Calculated properties

Task: estimate the HISS result for an O-vacancy defect near the SiO₂/Si₀.₂₅Ge₀.₇₅(001) interface, Si₀.₂₅Ge₀.₇₅ strain-free (a-SiO₂ side, 4.4 Å from interface 2, site with 2 Si nearest neighbors) (remark: one site in one model; shallow levels aren't counted).
Answer: charge state stable throughout the band gap of Si₀.₂₅Ge₀.₇₅ 0.00 e